First-principles data

* rutile GeO2, Al_Ge-Al_Ge pair, charge -1, spin 1/2, about Cs symmetry, nucleus: O with 1 Ge at 1.97 Å and 2 Al at 1.97 to 2.01 Å, with the most spin: r²SCAN on HSE06 geometries (remark: in a test radical the isotropic part was over 25% off the all-electron value) isotropic part of the ¹⁷O hyperfine tensor -70.2 MHz, anisotropic ¹⁷O hyperfine coupling constant b (A∥ = a + 2b) -88.5 MHz
* theta-Al2O3, Ga_Al-Mg_Al pair, charge 0, spin 1/2, on the Al site with 4 O at a mean 1.77 Å and the Al site with 6 O at a mean 1.93 Å, about C1 symmetry, nucleus: O with 3 Al at 1.76 to 1.90 Å, 2.92 Å from the atom with the most spin: DD-PBE0 on HSE06 geometries (remark: HSE06, which gave the structure, may spread the hole too far) isotropic part of the ¹⁷O hyperfine tensor -6.40 MHz, anisotropic ¹⁷O hyperfine coupling constant b (A∥ = a + 2b) -5.35 MHz, nuclear quadrupole coupling constant of ¹⁷O 2.59 MHz, spin density integrated over the atom's Voronoi cell 0.027 electrons
* c-In2O3, Al_In-N_O pair, charge 0, spin 1/2, on the In site with 6 O at a mean 2.18 Å, about C1 symmetry, nucleus: O with 4 In at 2.16 to 2.21 Å, 2.86 Å from the atom with the most spin: PBEsol on HSE06 geometries isotropic part of the ¹⁷O hyperfine tensor -6.59 MHz, anisotropic ¹⁷O hyperfine coupling constant b (A∥ = a + 2b) -8.28 MHz, nuclear quadrupole coupling constant of ¹⁷O 0.74 MHz, spin density integrated over the atom's Voronoi cell 0.049 electrons
* baddeleyite-type HfO2, Ca_Hf-S_O pair, charge +1, spin 1/2, on the O site with 3 Hf at a mean 2.08 Å, about C1 symmetry, nucleus: O with 1 S at 2.09 Å and 3 Hf at 2.15 to 2.20 Å, 2.09 Å from the atom with the most spin: r²SCAN on HSE06 geometries (remark: this charge is never the stable one; in a test radical the isotropic part was over 25% off the all-electron value) isotropic part of the ¹⁷O hyperfine tensor -64.5 MHz, anisotropic ¹⁷O hyperfine coupling constant b (A∥ = a + 2b) -38.5 MHz
* monoclinic Ga2O3, point defect Be_Ga, charge +1, spin 1, on the Ga site with 4 O at a mean 1.84 Å, about C1 symmetry, nucleus: O with 3 Ga at 1.87 to 1.99 Å, 4.65 Å from the atom with the most spin: r²SCAN on HSE06 geometries (remark: a lower, rearranged state exists; in a test radical the isotropic part was over 25% off the all-electron value) isotropic part of the ¹⁷O hyperfine tensor -26.6 MHz, anisotropic ¹⁷O hyperfine coupling constant b (A∥ = a + 2b) -19.7 MHz
* HfSiO4 in I41/amd, Sn on Hf's site, charge +1, spin 1/2, about C1 symmetry, nucleus: O with 1 Si at 1.60 Å and 2 Hf at 2.11 to 2.26 Å, 2.63 Å from the atom with the most spin: HSE06 isotropic part of the ¹⁷O hyperfine tensor -0.90 MHz, anisotropic ¹⁷O hyperfine coupling constant b (A∥ = a + 2b) -4.33 MHz, nuclear quadrupole coupling constant of ¹⁷O -2.54 MHz, EFG asymmetry parameter η 0.84, spin density integrated over the atom's Voronoi cell 0.022 electrons, p contribution to the site's PAW-sphere spin magnetisation 0.021 electrons
* baddeleyite (ZrO2), N_O-Y_Zr pair, charge -1, spin 1/2, on the O site with 4 Zr at a mean 2.21 Å, about C1 symmetry, nucleus: O with 2 Zr at 2.01 to 2.10 Å and 1 Y at 2.18 Å, 2.68 Å from the atom with the most spin: PBEsol on HSE06 geometries (remark: this charge is never the stable one) isotropic part of the ¹⁷O hyperfine tensor -6.14 MHz, anisotropic ¹⁷O hyperfine coupling constant b (A∥ = a + 2b) -6.45 MHz, nuclear quadrupole coupling constant of ¹⁷O -0.99 MHz, spin density integrated over the atom's Voronoi cell 0.039 electrons
* ordered Hf0.5Zr0.5O2 in Pc, W_Hf-v_O pair, polar orthorhombic phase, Hf and Zr in alternate (001) planes, charge -1, spin 1/2, on the O site with 1 Hf and 2 Zr at a mean 2.11 Å, about C1 symmetry, nucleus: O with 2 Zr at 2.02 to 2.19 Å and 1 Hf at 2.11 Å, 3.56 Å from the atom with the most spin: r²SCAN on HSE06 geometries (remark: this charge is never the stable one; the ground state is unsure; in a test radical the isotropic part was over 25% off the all-electron value) isotropic part of the ¹⁷O hyperfine tensor -5.68 MHz, anisotropic ¹⁷O hyperfine coupling constant b (A∥ = a + 2b) -1.81 MHz
* alpha-quartz SiO2 in P3_221, C_Si-Li_i pair, charge 0, spin 1/2, about C1 symmetry, nucleus: O with 1 C at 1.40 Å, 1 Si at 1.66 Å and 1 Li at 1.98 Å, 1.4 Å from the atom with the most spin: HSE06 isotropic part of the ¹⁷O hyperfine tensor -20.4 MHz, anisotropic ¹⁷O hyperfine coupling constant b (A∥ = a + 2b) -13.6 MHz, nuclear quadrupole coupling constant of ¹⁷O -9.06 MHz, EFG asymmetry parameter η 0.59, spin density integrated over the atom's Voronoi cell 0.069 electrons, l = 0 projected spin population in the atom's PAW sphere 0.002 electrons
* cubic Y2O3, point defect Zn_Y, charge +2, spin 3/2, on the Y site with 6 O at a mean 2.28 Å, about C3 symmetry, nucleus: O with 3 Y at 2.30 to 2.39 Å, with the most spin, mean of 3 alike: PBEsol on HSE06 geometries (remark: a lower, rearranged state exists; the ground state is unsure) isotropic part of the ¹⁷O hyperfine tensor -6.80 MHz, anisotropic ¹⁷O hyperfine coupling constant b (A∥ = a + 2b) -28.5 MHz, nuclear quadrupole coupling constant of ¹⁷O -10.4 MHz, spin density integrated over the atom's Voronoi cell 0.597 electrons
* rutile TiO2 in P42/mnm, Tc on Ti's site, charge +2, spin 1/2, about C2 symmetry, nucleus: O with 1 Tc at 1.89 Å and 2 Ti at 2.04 to 2.07 Å, 1.89 Å from the atom with the most spin, mean of 4 alike: DD-PBE0 on HSE06 geometries isotropic part of the ¹⁷O hyperfine tensor 0.34 MHz, anisotropic ¹⁷O hyperfine coupling constant b (A∥ = a + 2b) -10.9 MHz, nuclear quadrupole coupling constant of ¹⁷O -2.37 MHz, spin density integrated over the atom's Voronoi cell 0.051 electrons
* periclase (MgO), B_Mg-Li_Mg pair, charge -1, spin 1/2, about Cs symmetry, nucleus: O with 5 Mg at 1.96 to 2.05 Å, 2.75 Å from the atom with the most spin: PBEsol on HSE06 geometries isotropic part of the ¹⁷O hyperfine tensor -49.5 MHz, anisotropic ¹⁷O hyperfine coupling constant b (A∥ = a + 2b) -4.04 MHz, nuclear quadrupole coupling constant of ¹⁷O 1.23 MHz, spin density integrated over the atom's Voronoi cell 0.040 electrons